Simulation summary

RbBa2HfTaO7 in P4/mmm was studied in r²SCAN, where its shear elastic modulus equals 58 GPa and its E equals 146 GPa.
Within r²SCAN, alpha-Sr2V2O7 in No. 2 is found to have a shear elastic modulus of 25 GPa and an E of 67 GPa.